Simulation summary

## SiO2 (P3_121, trigonal), α-quartz type, relaxed shear deformation along [-12-1-3] on (01-11)
r2SCAN results
remark: the indices depend on the axes' setting, which may be turned 180° about c from the usual one
initial shear modulus: 36 GPa